Simulation summary

With r²SCAN, we obtain for the point defect V_Ge^{×} (site 4 of 4) in Ge2Si3 in Cm (30-atom cell, Ge-rich) an E_f of 3.3 eV. Calculations on a neutral Ga-on-Sb antisite (site 2 of 2) in Ga3Al3As4Sb2 in Pmm2 (24-atom cell, from the pure elements) with PBEsol yield an E_f of 1.4 eV. With r2SCAN+SOC, we obtain for the point defect Al_i^{×} in Al5Ag in P3m1 (48-atom cell, Al-rich) (remark: doubtful: it includes the strain energy of another functional's geometry) an E_f of 2.3 eV. With BEEF-vdW, we obtain for the point defect v_Te^{×} (site 2 of 8) in VMo2WTe8 in P3m1 (36-atom cell, from the pure elements) (remark: doubtful: it includes the strain energy of another functional's geometry) an E_f of 1.9 eV. With HSE06, we obtain for the point defect V_B^{×} in FeMnScB2 in I-4m2 (25-atom cell, from the pure elements) (remark: doubtful: it includes the strain energy of another functional's geometry) an E_f of 1.8 eV. With AM05, we obtain for the point defect V_As^{×} in AlZr4As in P4/mcc (24-atom cell, from the pure elements) (remark: doubtful: it includes the strain energy of another functional's geometry) an E_f of 3.7 eV. Calculations on the point defect V_Pd^{×} (12-fold site) in Pd5La2Si2 in P4/mmm (36-atom cell, from the pure elements) with r²SCAN yield an E_f of 1.5 eV. Calculations on the point defect V_Si^{×} in Ni4GeSi in P4mm (24-atom cell, from the pure elements) with r²SCAN yield an E_f of 3.2 eV. With r2SCAN+SOC, we obtain for a neutral Al vacancy (site 1 of 2) in GaAl4Se7 in Pmn21 (24-atom cell, from the pure elements) (remark: doubtful: it includes the strain energy of another functional's geometry) an E_f of 3.1 eV. With optB88-vdW, we obtain for the point defect Pd_In^{×} in InPd2RhSc4 in R-3m (32-atom cell, from the pure elements) (remark: doubtful: it includes the strain energy of another functional's geometry) an E_f of -1.0 eV. Calculations on the point defect V_Ag^{×} in InAgTe2 in P-4m2 (32-atom cell, from the pure elements) with MACE-MPA-0 (machine-learned potential) yield an E_f of 0.3 eV. Calculations on the point defect P_Pd^{×} (10-fold site) in Pd6Y2P3 in P31m (33-atom cell, from the pure elements) with HSE06 (remark: doubtful: it includes the strain energy of another functional's geometry) yield an E_f of 0.5 eV. With MACE-MPA-0+D3(BJ) (machine-learned potential), we obtain for a neutral Ga-on-Al antisite (site 2 of 2) in GaAlSb2 in C222 (24-atom cell, from the pure elements) an E_f of 0.0 eV. With PBEsol, we obtain for the point defect Ga_Rh^{×} (4-fold site) in Ga4NiRh3Ca2 in P-4m2 (30-atom cell, from the pure elements) an E_f of 1.1 eV. Calculations on the point defect V_Ge^{×} (site 2 of 5) in Ge13Si in R3 (42-atom cell, Si-rich) with GAM (remark: doubtful: it includes the strain energy of another functional's geometry) yield an E_f of 2.0 eV. With rVV10, we obtain for a neutral Te vacancy (site 2 of 2) in CdHgTe2 in P21/c (32-atom cell, from the pure elements) an E_f of 1.2 eV. With PET-MAD-S 1.6 (machine-learned potential), we obtain for the point defect Te_Nb^{×} in NbZrTe4 in P-3m1 (24-atom cell, from the pure elements) (remark: doubtful: it includes the strain energy of another functional's geometry) an E_f of 3.1 eV. With SevenNet-l3i5 (machine-learned potential), we obtain for the point defect B_i^{×} in hexagonal antiperovskite Ba3NaN (30-atom cell, from the pure elements) an E_f of 0.2 eV. Calculations on the point defect V_O^{×} in ScLiC2O6 in R-3 (30-atom cell, from the pure elements) with r²SCAN yield an E_f of 4.9 eV. With r2SCAN+SOC, we obtain for a neutral Ir vacancy in SrIrIn2Ga2 in Pmma (24-atom cell, from the pure elements) (remark: doubtful: it includes the strain energy of another functional's geometry) an E_f of 2.1 eV. Calculations on the point defect V_Mg^{×} in CdMgO2 in I-42d (32-atom cell, from the pure elements) with r2SCAN-L (remark: doubtful: it includes the strain energy of another functional's geometry) yield an E_f of 8.8 eV. With TM, we obtain for a neutral Co-on-Ru antisite (site 2 of 3) in Ru5CoAl6 in P4/mmm (24-atom cell, from the pure elements) (remark: doubtful: it includes the strain energy of another functional's geometry) an E_f of 0.2 eV. With PBEsol, we obtain for a neutral Ce-on-Ba antisite in BaCeN2 in P63/mmc (32-atom cell, from the pure elements) an E_f of -1.0 eV. Calculations on the point defect V_B^{×} in InZr3B in Pm-3m (35-atom cell, from the pure elements) with BEEF-vdW (remark: doubtful: it includes the strain energy of another functional's geometry) yield an E_f of 1.5 eV.